{"compound": "RbKLiBi", "space_group": "No. 11", "method": "WC", "energy of mixing ΔE_mix (reference states: Rb2LiBi and K2LiBi, both in space group Cmcm) [meV atom⁻¹]": 0.619}